DFT results

We ran harmonic transition-state theory on optB88-vdW//rev-vdW-DF2 on Mo(CH<sub>3</sub>)I<sub>3</sub>* dissociation into MoI<sub>3</sub>* and CH<sub>3</sub>* on Mo(110) (remark: the same calculation in rev-vdW-DF2 missed its lab check on barriers; a bond is so stretched that an adsorbate may be little more than its pieces; DFT didn't follow the whole path; the saddle is mainly another motion than the bond's breaking; further bonds break past the saddle) and found that its log10 of the reverse rate constant in s⁻¹ at 300 °C, per site at unit coverages is 3.6.
When a Zn atom (bonded to 3 O; 3.68 Å from the defect) at interstitial H (charge +1; as a hydroxyl; nearest metals Zn at 2.5 Å, Ga at 2.6 Å, Zn at 2.6 Å, In at 2.6 Å and In at 2.8 Å) in InGaZnO<sub>4</sub> in a low-density amorphous state at 4.75 g/cm³ is calculated with LAK on r²SCAN geometries (remark: such values missed their lab check; a learned potential made the glass), the ⁶⁷Zn NQCC (C_Q) is 51.6 MHz.
When CH<sub>3</sub>OH on Si-terminated hexagonal MoSi<sub>2</sub>(10-11) is calculated with detailed balance with unit sticking on optB88-vdW//rev-vdW-DF2 (remark: the same calculation in rev-vdW-DF2 missed its lab check on binding energies), the base-10 logarithm of the desorption rate constant in s⁻¹ at 200 °C is 10.4, the base-10 logarithm of the desorption rate constant in s⁻¹ at 300 °C is 11.4 and the base-10 logarithm of the desorption rate constant in s⁻¹ at 400 °C is 12.0.
When InTaS2 (P63/mmc) (r2SCAN structure) is calculated with LAK (remark: without dispersion, so weakly bound layers or chains may lie too far apart), the specific Sharvin conductance, (0001) plane is 0.209 ×10¹⁵ S/m², the specific Sharvin conductance, (10-10) plane is 0.400 ×10¹⁵ S/m², the specific Sharvin conductance, (11-20) plane is 0.394 ×10¹⁵ S/m² and the specific Sharvin conductance, (10-11) plane is 0.403 ×10¹⁵ S/m².
We ran r²SCAN+rVV10 on wurtzite GaN doped with 8.33% Lu on the cation sites ((0001) film at +3% biaxial strain, one quasi-random Ga44Lu4N48 cell) and found that its mean net Bader charge of Ga is 1.64 e, its mean net Bader charge of Lu is 1.98 e and its mean net Bader charge of N is -1.67 e.
When an unsupported 8-cation-layer (101) slab cleaved from ferroelectric o-HfO<sub>2</sub> (Pca21) (polar axis c, with 1 HCl taken up on each face per 36 Å² cell) is calculated with r²SCAN+rVV10 (remark: not checked against measurements; it may have no barrier to the lower form; only metastable), the out-of-plane distance between metal-ion layers 1 and 2, numbered from the positively poled face is 1.504 Å, the out-of-plane distance between metal-ion layers 2 and 3, numbered from the positively poled face is 1.926 Å, the out-of-plane distance between metal-ion layers 3 and 4, numbered from the positively poled face is 1.799 Å, the out-of-plane distance between metal-ion layers 4 and 5, numbered from the positively poled face is 1.861 Å, the out-of-plane distance between metal-ion layers 5 and 6, numbered from the positively poled face is 1.831 Å and the out-of-plane distance between metal-ion layers 6 and 7, numbered from the positively poled face is 1.899 Å.
We ran rev-vdW-DF2 on Zr on W(100) in pseudomorphic registry (remark: the same calculation in r2SCAN+rVV10 missed its lab check on wetting) and found that its differential formation energy per atom of monolayer 1, unstrained bulk metal reference (wetting if negative) is -1.59 eV, its energy cost per atom of growing monolayer 2 from strain-free bulk metal is 0.16 eV, its energy cost per atom of growing monolayer 3 from strain-free bulk metal is 0.01 eV, its first-monolayer wetting energy per unit area relative to the bulk metal (negative = wetting) is -2.54 J m-2, its monolayer binding energy per adatom, relative to atoms in vacuum, for the first ML (> 0 if bound) is 7.95 eV and its energy of the substrate-capped first monolayer relative to the uncapped overlayer, per film atom is 2.16 eV.
When interstitial Si in wurtzite BeO (P63mc) is calculated with HSE06 (remark: a lower state may be missing; the host's gap may be too narrow; this method missed its lab check), the (4+/2+) transition level above the valence band is 3.78 eV, the (4+/2+) transition level below the conduction band is 5.79 eV, the (2+/0) transition level above the valence band is 6.11 eV, the (2+/0) transition level below the conduction band is 3.45 eV, the (0/-) acceptor level above the valence band is 6.57 eV and the (0/-) acceptor level below the conduction band is 2.99 eV.
We ran optB86b-vdW on an anti-aligned SnS<sub>2</sub>-on-GaS bilayer in the AbbA AcB registry (sites lettered from the bottom, anions in capitals, strained to a common lattice) (remark: not checked against measurements; sensitive to the choice of valence shells) and found that its relative stacking energy (AbbA BaC set to zero) is 69.35 meV per unit cell and its vertical distance between the nearest atomic planes of adjacent layers is 3.692 Å.
When the point defect O<sub>N</sub> in β-trisilicon tetranitride (charge -2, spin 1/2, on the N site with 3 Si at a mean 1.74 Å, about C1 symmetry, nucleus: Si with 4 N at 1.73 to 1.74 Å, 3.1 Å from the atom with the most spin) is calculated with PBEsol on HSE06 geometries (remark: this charge is never the stable one; the isotropic part lacks core polarization), the isotropic part of the ²⁹Si hyperfine tensor is -65.8 MHz and the silicon-29 dipolar hyperfine coupling constant (A∥ − A<sub>iso</sub>)/2 is -2.91 MHz.
We ran HSE06 + a hydrogenic model with r²SCAN's band mass on the point defect As<sub>Si</sub> in 3C-carborundum (remark: this method missed its lab check) and found that its (+/0) donor level above the valence band is 2.19 eV and its (+/0) donor level below the conduction band is 0.04 eV. Experiment gives SiC (4H, P63mc) a defect level below the conduction band of 127 meV (for As, donor, cubic site).
We ran r²SCAN+rVV10 on (001)-oriented polar orthorhombic Hf<sub>0.5</sub>Zr<sub>0.5</sub>O<sub>2</sub> (space group Pca2_1) between short-circuited (110)-oriented platinum electrodes (8 cation planes thick, ordered alloy, fcc Pt strained to fit the film, abrupt single-domain model, polarization counted from cubic fluorite) (remark: not checked against measurements) and found that its mean out-of-plane polar shift between the cation and anion sublattices in the bulk is 0.29 Å.
We ran r²SCAN + dilute-defect thermodynamics on Al on Pd's site in PdAl (P213) (remark: not checked against measurements) and found that its effective energy of formation of the defect at low temperature, stoichiometric crystal is 1.58 eV.
We ran ωB97X-D3(BJ) on the transition state of the gas-phase abstraction Ru(C2H5)Cp(CO)2 + CH3 → Ru(C2H4)Cp(CO)2 + CH4 (doublet path) and found that its modulus of the imaginary frequency ω‡ is 1661 cm-1, its Σq_Hirshfeld (atoms of reactant 1) is 0.04 e and its spin density summed over the first reactant's atoms is 0.47.
We ran r2SCAN on a single interstitial Ru atom in a-Zn<sub>2</sub>SiO<sub>4</sub> (mean over cells' lowest sites) (remark: not checked against measurements; a learned potential made the glass) and found that its (4+/3+) transition level above the valence band is 0.45 eV, its (3+/2+) triple donor level above the valence band is 1.17 eV, its (2+/+) double donor level above the valence band is 1.49 eV and its (+/0) donor level above the valence band is 2.25 eV.
When polar orthorhombic (Pca21) HfO2 with Ti on 6.25% of the cation sites ((111) film at -3% biaxial strain, one quasi-random Hf30Ti2O64 cell, uniform polarization reversal with oxygen crossing the cation planes, through Pbcm) is calculated with HSE06 on r²SCAN+rVV10 geometries (remark: not checked against measurements), the ΔE<sub>sw</sub> (switching barrier) is 141.6 meV per formula unit.